Simulation summary

| compound | space group | system | theory | remark | result |
|---|---|---|---|---|---|
| Si(110) surface with its remaining dangling bonds terminated by H | - | reaction SbH3(g) → SbH2* + H* (dissociative adsorption) at two top atoms that surface each other across a trough (bare Si and bare Si), in-plane supercell area 1.25 nm² | r2SCAN+rVV10 | this method missed its lab check on barriers; no saddle was found | activation energy from the start of the reaction path 0.00 eV |
| gallium nitride (GaN) | - | fluorine interstitial defect neighboring a gallium vacancy defect, charge +1, spin 3/2, about C3v symmetry, nucleus: Ga with 4 N at 1.92 to 1.94 Å, 1.92 Å from the atom with the most spin, mean of 6 alike | PBEsol on HSE06 geometries | a state with opposed spins is lower; the ground state is unsure | ⁶⁹Ga quadrupole coupling constant 9.21 MHz; net unpaired spin inside the atomic Voronoi polyhedron -0.002 electrons |
| amorphous InGaZnO4 | - | O atom (bonded to 2 In and 2 Zn; 3.44 Å from the defect) at interstitial H (charge +1; as a hydroxyl; nearest metals Zn at 2.4 Å, In at 2.7 Å, In at 2.9 Å, Zn at 2.9 Å and In at 2.9 Å) | r2SCAN | such values missed their lab check; a learned potential made the glass; includes a lasting rearrangement of the glass | C_Q (e²qQ/h) of ¹⁷O -2.53 MHz; EFG asymmetry parameter η 0.26 |
| hexagonal Li5Ni3N3 | P-62m, hexagonal | (10-11) surface orientation, in-plane transport direction orthogonal to [-12-10], no grain boundaries, purely diffuse surface scattering | r2SCAN + a Boltzmann size-effect model | not checked against measurements; its bulk resistivity comes from a calculation that missed its lab check | thin-film resistivity at 295 K and 5 nm thickness 478 μΩ-cm; thin-film resistivity at 295 K and 10 nm thickness 252 μΩ-cm; thin-film resistivity at 295 K and 20 nm thickness 140 μΩ-cm |
| splitting of Ti(CH3)2* into Ti(CH3)* and CH3* on the Al3Ti(110) surface with aluminum as the outermost layer | - | - | RPBE//rev-vdW-DF2 | - | energy barrier for the surface reaction from the adsorbed initial state 0.95 eV |
| gaseous InF2Br | - | - | r2SCAN+rVV10 | - | dimerisation energy per dimer, negative if bound -2.17 eV |
| 3C-SiC (space group F-43m) with 1.56% of the C atoms replaced by Sb (7.6×10²⁰ cm⁻³) | - | regularly spaced neutral dopants, constrained to the pristine r2SCAN cell, no SO coupling | LAK on r2SCAN geometries | not checked against measurements; the valence band edge is ill-defined | computed VBM-referenced mean energy of the in-gap impurity band (IB) 0.23 eV; computed bottom of the impurity band in the band gap, measured from the valence band maximum 0.04 eV; computed E_max(in-gap impurity band) − E_v 0.37 eV; occupancy of the in-gap impurity band 100 %; weight of the in-gap impurity states on the Sb site 27 %; percentage of the dopant-induced band in the gap residing on the atoms next to antimony 11 % |
| Nb adatom on free-standing single-layer 1H-MoS2 with a 21.8° tilt boundary of 5- and 7-fold rings containing Mo-Mo bonds | - | - | HSE06+rVV10 on r2SCAN+rVV10 geometries | not checked against measurements; leaving the opening costs more | ΔE‡ for passage through the sheet, relative to the landing site 1.01 eV |
| gaseous ZrMeF⁻ | - | doublet, anion of: fluoro(methyl)zirconium | ωB97X-D3(BJ) | - | Zr Hirshfeld charge -0.24 e; sum of Hirshfeld atomic charges over the CH3 ligand -0.40 e; F Hirshfeld charge -0.35 e; unpaired spin population on zirconium from Hirshfeld analysis 0.98; Hirshfeld spin population of the methyl group 0.01; unpaired spin population on fluorine from Hirshfeld analysis 0.01 |
| the reaction HI* → H* + I* on Rh(111) precovered with 6.0 I per nm² | - | 1.01 nm² cell | rev-vdW-DF2 | not checked against measurements | reaction energy E_rxn, non-interacting separate adsorbates -0.92 eV |
| adsorption system of MoF6 on hydroxylated TiO2(001) (anatase), 4.7 terminal OH nm^-2 | - | non-dissociative adsorption, θ = 0.78 nm⁻² | RPBE-D3//r2SCAN+rVV10 | not checked against measurements; the real surface's reconstruction is left out; at best metastable, as a reacted form is lower in r2SCAN+rVV10 | adsorption energy (negative if bound) -0.44 eV |
| intralayer S_i in freestanding 1L-MoS2 (2H, biaxial strain ε = +4%) | - | - | rev-vdW-DF2 | - | stable charge state at midgap Fermi level 0.00 e |
| amorphous In-Ga-Zn oxide (In:Ga:Zn = 1:3:2) | - | O atom (bonded to 1 In, 1 Ga and 1 Zn; 2.50 Å from the defect) at interstitial H (charge -1; as H on metal; nearest metals In at 1.8 Å, Zn at 2.0 Å, In at 2.8 Å, Ga at 2.9 Å and Zn at 3.2 Å) | r2SCAN | not checked against measurements; a learned potential made the glass; usually not the lowest form at this charge; without the cell's charged background, about 0.2 eV higher per unit of positive charge; with the core hole its sign may differ | initial-state O 1s core-level binding energy shift relative to the O average in the defect-free film -0.45 eV; initial-state oxygen 1s core-electron binding energy minus that of the same atom without the defect -0.24 eV |
| the gas-phase abstraction Rh(acac)(cod) + OH → Rh(CH3C(O)CHC(CH2)O)(cod) + H2O | - | acac: acetylacetonate, cod: 1,5-cyclooctadiene | ωB97X-D3(BJ) | - | Δ_rS(298 K, 1 bar) 7.7 J/(mol K); ZPE correction to ΔH_rxn -1.5 kJ mol⁻¹ |
| the aqueous cleavage of the Si-O bond of Si(OH)2F-OSi(OH)3 (a cluster model of SiO2) by acetic acid | - | 3 further explicit waters, etchant at 1 mol/L, associative path | PBE0-D3(BJ)/SMD//B3LYP-D4 | this method missed its lab check; the change with temperature is unreliable | lg(k/s⁻¹) per bond from Eyring theory at 80 °C and c(etchant) = 1 mol/L -0.1 |
| a single W adatom on one layer of pseudomorphic Ag on W(110) | - | - | RPBE | the same calculation in r2SCAN+rVV10 missed its lab check on metal adatoms; the clean slab's structure differs between functionals; the added element's arrangement is assumed | adsorption energy relative to the free atom (negative = bound) -2.333 eV |
| bare Ru(0001) versus amorphous SiO2 with 4.1 OH per nm² | - | initial uptake of WF6 with no inhibitor, precursor at 10 Pa | transition-state theory on r2SCAN+rVV10 (no better than guessing on published processes) | this method missed its lab check on sticking probabilities; first steps on ideal surfaces, not a film's selectivity; one patch of a glass that a learned potential made; the limits are for a further step that takes 1 s or no time; the slab has a lower form; this approach missed its lab check on selectivity; uptake on Ru(0001) may be too high | lower bound on log10 of the ratio of uptake rates, Ru(0001) to SiO2, at 250 °C 3.2; lower bound on log10 of the ratio of uptake rates, Ru(0001) to SiO2, at 400 °C 0.0; lower bound on log10 of the ratio of uptake rates, Ru(0001) to SiO2, at 550 °C -2.1; upper limit of the log10 uptake-rate ratio Ru(0001)/SiO2 at 250 °C 4.8; upper limit of the log10 uptake-rate ratio Ru(0001)/SiO2 at 400 °C 4.9; upper limit of the log10 uptake-rate ratio Ru(0001)/SiO2 at 550 °C 4.8 |
| gas-phase reaction GeCl3(StBu) → GeCl3(SH) + Me2C=CH2 | - | - | PBE0-D3(BJ) | not checked against measurements | single-step enthalpy barrier at 298 K 169.7 kJ mol⁻¹; one-step entropy change on activation at 298 K and 1 bar 21 J/(mol K) |
| rhombohedral PZT 50/50 (Pb2ZrTiO6) | R3m, rhombohedral | tantalum interstitial defect | HSE06 | a lower state may be missing; the guest may have taken a host atom's site; an unsure finite-size correction; this method missed its lab check on levels | 300 K emission peak width (FWHM) for capture of a VBM hole by the +4 charge state 0.49 eV |
| gaseous AlF(OCH3)2 | - | - | ωB97M-V//r2SCAN+rVV10 | only r2SCAN+rVV10 has a lab check's verdict | dimerisation energy per dimer, negative if bound -2.99 eV |
| hydroxylated monoclinic ZrO2 (-111) surface with a bridging OH density of 4.5 nm⁻² | - | reaction [C2H3O2]* + Zr(NMe2)4 → NMe2* + [C2H3O2]Zr(NMe2)3* (Zr(NMe2)4 = tetrakis(dimethylamido)zirconium) at a full inhibitor layer of acetic acid (bound by AcOH + OH* → C2H3O2* + H2O; 4.5 per nm²), less one molecule per cell,, supercell area 1.33 nm², p_gas = 10 Pa | transition-state theory on optB88-vdW//r2SCAN+rVV10 | not checked against measurements; from a constrained structure, not a true saddle; in the adsorbed product the ligand only bridges to the surface; the constraint may raise the top; the product can fall back, so it assumes a further step that takes 1 s; with estimated vibrations | log10 of the site-normalized net reaction rate in s⁻¹ at 150 °C, with competing channels neglected -13.1; log10 of the site-normalized net reaction rate in s⁻¹ at 250 °C, with competing channels neglected -14.7; log10 of the site-normalized net reaction rate in s⁻¹ at 350 °C, with competing channels neglected -15.7 |
| wurtzite AlN with Sr on 8.33% of the cation sites and Sn on 8.33% of the cation sites | - | stress-free, one quasi-random Al40Sr4Sn4N48 cell, single domain | LDA | the same calculation in r2SCAN+rVV10 missed its lab check | piezoelectric modulus d33 7.0 pm/V; piezoelectric modulus d31 -3.1 pm/V; piezoelectric modulus d15 -5.0 pm/V; clamped-film piezoelectric coefficient d33,f along c 4.76 pm/V |
| polar orthorhombic (Pca21) ZrO2 with Gd on 3.12% of the cation sites and Nb on 3.12% of the cation sites | - | cell relaxed to zero stress, single Zr30GdNbO64 SQS, all units switched together through Pbcm, oxygen penetrating the cation planes | LDA | not checked against measurements | energy barrier to polarisation reversal, ΔE_b 128.2 meV per formula unit; end-point energy difference of the switching path (final minus initial) at fixed dopant arrangement 0.2 meV per formula unit; spontaneous polarisation along c, taken as half the switched charge 66.1 μC/cm² |
| amorphous In-Ga-Zn oxide (In:Ga:Zn = 3:1:2) | - | O atom (of a hydroxyl; neighbours Zn at 2.01 Å (which has 4 O), Ga at 2.04 Å (5 O), Zn at 2.23 Å (5 O); H at 0.987 Å; 0.99 Å from the defect) at interstitial H (charge +1; as a hydroxyl; nearest metals In at 2.5 Å, Zn at 2.5 Å, Zn at 2.5 Å, Ga at 2.7 Å and Ga at 3.0 Å) | HSE06 on r2SCAN geometries | such values missed their lab check; a learned potential made the glass | C_Q (e²qQ/h) of ¹⁷O -4.99 MHz; EFG asymmetry parameter η 0.69 |